According to r²SCAN, interstitial C paired with Cu substituting for Ru in Ru [#194] (96-site supercell, pair separation 3.31 Å, 3 common host neighbors, C coordinated by 6 Ru) has a minimum C-Ru distance of 1.99 angstrom.